Computed values

crystal & space group & case & functional & remark & result \\
\hline
Al(hfac)(CH3)2 adsorbed on Ru(0001) & - & hfac: hexafluoroacetylacetonate & detailed balance with unit sticking on optB88-vdW//rev-vdW-DF2 & the same calculation in rev-vdW-DF2 missed its lab check on binding energies; some starts fell apart, so it may be short-lived & log10 k_des (s⁻¹) at 200 °C -8.3; log10 k_des (s⁻¹) at 300 °C -3.1; log10 k_des (s⁻¹) at 400 °C 0.4 \\
electron-attachment-induced cleavage of vapor-phase ReOF into neutral ReF and the atomic oxygen anion & - & - & ωB97M-V//ωB97X-D3(BJ) & not checked against measurements; a ground state's spin is unsure & minimum energy thermochemically required for the reaction at 0 K 4.98 eV \\
isolated neutral Li–Zr atom pair & - & lowest-energy electronic solution found, vs. two non-interacting atoms & scalar-relativistic CCSD(T) & not checked against measurements & interaction energy at a separation of 0.35 Å 768.7 eV; interaction energy at a separation of 0.4 Å 554.7 eV; interaction energy at a separation of 0.45 Å 405.3 eV; interaction energy at a separation of 0.5 Å 301.1 eV; interaction energy at a separation of 0.6 Å 175.4 eV; interaction energy at a separation of 0.7 Å 109.1 eV \\
substitutional N at the O site in a-InGaZnO with In:Ga:Zn = 3:2:1 & - & threefold O site in the pristine host with Zn at 2.01 Å and In at 2.04 and 2.10 Å, E_F = E_C, ½N2 and ½O2 as references & HSE06 hybrid DFT & a learned potential made the glass; not checked against measurements, and a related check on crystals missed; one site in one model & defect formation energy, q = +1 5.15 eV; defect formation energy, q = -1 3.61 eV \\
aqueous [MoO3(OH)]⁻ & - & tetrahedral, singlet & ωB97M-V/SMD//B3LYP-D4 with no outer waters & - & min. WBI(Mo=O) 1.48; highest WBI among the Mo–oxo bonds 1.50; Wiberg index W_Mo–OH 0.71 \\
P-4m2 Si3Ge containing P_Ge substitutional defects at 1.9×10²⁰ cm⁻³ (1.56% of all Ge sites) & - & chemically ordered alloy, periodic neutral impurities, r2SCAN lattice of the undoped host, spin-orbit coupling neglected & LAK on r²SCAN geometries & not checked against measurements & Fermi-surface band velocity as a fraction of the undoped band's, corrected for folding by the dopant superlattice 0.98; band-unfolding weight on the Fermi surface 96 %; proportion of the band's wavefunction weight on P sites at E = E_F 2.1 %; site-projected band weight at the Fermi surface (replaced atom, before doping) 0.6 % \\
bcc W(110)–bcc Mo(110)–bcc W(110) double-interface system with 7 Mo planes & - & bottom-to-top order, ≤0.4% strain, close-packed directions aligned & PBEsol + Landauer transport & the same calculation in r2SCAN missed its lab check on sharp joins of pure metals; an idealized interface; may not be converged & areal resistance 0.146 fΩ m²; average reflection probability R 11.5 %; Landauer G/A 0.7872 ×10¹⁵ S/m² \\
a-In–Ga–Zn–O with cation ratio In:Ga:Zn = 1:4:1 & - & O atom (bonded to 1 In and 2 Ga; 3.10 Å from the defect) at an O vacancy (charge 0; the missing O was bonded to 3 Ga; nearest metals Ga at 1.5 Å, Ga at 1.7 Å, Ga at 2.3 Å, Ga at 3.1 Å and Zn at 3.1 Å) & r2SCAN meta-GGA & such values missed their lab check; a learned potential made the glass & NQCC C_Q for ¹⁷O 5.66 MHz; η_Q 0.62 \\
dissociation of adsorbed SiClCH2CHCH2 into adsorbed SiCH2CHCH2 and an adsorbed Cl atom on Ni-terminated δ-Ni2Si(100) (axes b < a < c) & - & - & r²SCAN+rVV10//rev-vdW-DF2 & the same calculation in rev-vdW-DF2 missed its lab check & E_a from the adsorbed reactant 0.31 eV \\
α-quartz SiO2 & P3221 & Ge on Si's site next to Ge on Si's site, charge -1, spin 1/2, about C1 symmetry, nucleus: O with 1 Si at 1.60 Å and 1 Ge at 1.75 Å, 3.31 Å from the atom with the most spin & DD-PBE0 on HSE06 geometries & this charge is never the stable one & isotropic ¹⁷O hyperfine constant A_iso -38.8 MHz; ¹⁷O anisotropic HFCC A_aniso (A∥ = A_iso + 2A_aniso) -2.07 MHz; ¹⁷O quadrupolar coupling constant C_Q -6.72 MHz; ∫(ρ↑ − ρ↓) dV over the atom's Voronoi cell 0.034 electrons \\
2-cation-layer free-standing (10-10) slab of hexagonal wurtzite ZnO (P63mc) & - & unpassivated & one-shot HSE06 on r²SCAN+rVV10 orbitals and geometries & not checked against measurements; the film left that phase as it relaxed, and what it became depends on the search & surface excess energy per unit area relative to the parent crystal, averaged over both sides 0.912 J m-2; E − E_bulk(wurtzite, P63mc) 478.1 meV per cation \\
Ni_W in the outermost atomic layer of W(110) & - & - & BEEF-vdW on rescaled rev-vdW-DF2 geometries & the same calculation in rev-vdW-DF2 missed its lab check on pure metals & substitution energy relative to bulk W and ferromagnetic bulk Ni 0.01 eV; energy of segregation from the corresponding site 4.4 Å deep to this site (negative if favorable) -1.08 eV \\
aqueous half-reaction [MoOCl2(OH)(H2O)2] + e⁻ ⇌ [MoCl2(OH)3(H2O)]⁻ & - & - & r²SCAN-D4/SMD//B3LYP-D4 with 12 explicit outer waters & the method's mean absolute error on like measurements is 0.30 V & standard reduction potential vs. SHE -0.43 V \\
gaseous Ti(C9H13)(C5H5)Cl2 (C9H13 has SMILES CCCCc1ccc[cH-]1) & - & from the crystal with space group Pna21, 4 formula units per primitive cell, hypothetical packing copied from the Zr analogue & rev-vdW-DF2 & - & permanent dipole moment 4.33 D; average Ti–Cl bond length 2.331 Å; average Ti–C bond length 2.406 Å \\
gaseous Ru(C2H4)(CO) & - & name: carbonyl(ethylene)ruthenium & ωB97M-V//ωB97X-D3(BJ) & a ground state's spin is unsure & singlet-to-triplet electronic energy change 0.08 eV \\
reaction AlCpI2* → AlI2* + (Cp)* on Al/Co-terminated CoAl(110) & - & - & optB88-vdW//rev-vdW-DF2 & the same calculation in rev-vdW-DF2 missed its lab check; the barrier may be far too high, as the path may not begin at the reactant's lowest pose; only an estimate, as no saddle converged & transition-state energy referenced to the vapor-phase reactant -3.21 eV \\
amorphous-phase Al2O3 & - & reaction Al-O + CH3OH → Al-OCH3 + H-O of one molecule with one Al-O bond, single 2.08 Å bond picked for low TS energy, attacked Al 5-fold coordinated by O, leaving O 3-fold coordinated by Al with its other bonds at 88° and 125° to this one & r²SCAN on r²SCAN+rVV10 geometries & barely checked against measurements; a learned potential made the glass; other bonds change too; probably about 0.2 eV too low, to judge by coupled cluster on molecules; the search is unsure in glasses with a metal; next to no barrier is left with zero-point energy; the attacked bond doesn't fully break; a higher saddle may lie on the way & E_a (from the molecule's lowest state next to the bond) 0.04 eV \\
Ag in place of one Nb atom 4.1 Å below the Si-terminated NbSi2(10-12) surface & - & - & rev-vdW-DF2 & this method missed its lab check on pure metals & E_f(Ag_Nb) with respect to solid Ag and Nb 3.50 eV \\
gaseous Ru(acac)2(CO)2⁻ & - & anion of: bis(acetylacetonato)dicarbonylruthenium & ωB97M-V//ωB97X-D3(BJ) & - & ground-state 2S + 1 value 2 \\
As_Ir defect 2.2 Å below the Ir(111) surface & - & - & rev-vdW-DF2 & - & height of As relative to the top atomic plane of the clean surface -1.98 Å; As displacement from the ideal lattice site 0.20 Å; minimum As–Ir interatomic distance 2.61 Å; QTAIM charge of As 0.48 e; largest host-lattice atomic displacement u_max 0.08 Å \\
the gas-phase reaction (CH3)2NNH2 → CH3NCH2 + NH3 & - & - & PBE0-D3(BJ) & - & abs(ν_imag) at the TS 544 cm^-1; d(C–H) at the transition state for the bond being cleaved 1.887 Å; N···N distance in the TS, breaking bond 1.488 Å; N-H separation at the saddle point for the nascent bond 1.075 Å \\
the gas-phase dissociative electron attachment e⁻ + 1-C6H12 → CH3CH2CHCH2CHCH2 + H⁻ & - & parent molecule: 1-hexene & B2GP-PLYP-D3(BJ)//ωB97X-D3(BJ) & not checked against measurements & minimum energy thermochemically required for the reaction at 0 K 3.62 eV \\
C interstitial in a Ti3AlC(001)/monoclinic HfO2(001)/Ti3AlC(001) stack & - & in the outermost electrode plane at interface 1, 7.5×10¹³ cm⁻² & r2SCAN meta-GGA & one site in one model; not checked against measurements & formation energy at the electrode's Fermi level (against graphite) -1.22 eV \\
fluorinated m-HfO2(-111) slab with 18.3 F atoms per nm² of surface & - & Hf atom (bonded to 4 N, and to 2 F of the surface) of intact adsorbed Hf(NMe2)4, adsorbate coverage of 0.76 per nm² & PBEsol ΔSCF on r²SCAN+rVV10 geometries & not checked against measurements; the surface is metastable, as it has a lower form; a bond of the surface opens; less sure for a transition metal in a compound & XPS chemical shift of Hf 4f7/2 with respect to Hf bonded to 4 N in TDMAHf vapor 2.77 eV \\